A surface Co atom (bonded to 7 Si, and to Sn of the adsorbate; 0.3 Å below the adsorbate-free surface's top heavy atom) beside intact adsorbed Sn(NMe2)4 on clean CoSi2(111) surface with Si–Co–Si trilayer termination (coverage 0.91 per nm²) was studied in r²SCAN+rVV10 (remark: partly dissociated, with a bond stretched by over 18%; at best metastable, as a reacted form is lower), where its shortest bond length Co-Si equals 2.31 Å, its longest bond length Co-Si equals 2.52 Å and its bond length Co-Sn (to the adsorbate) equals 2.59 Å.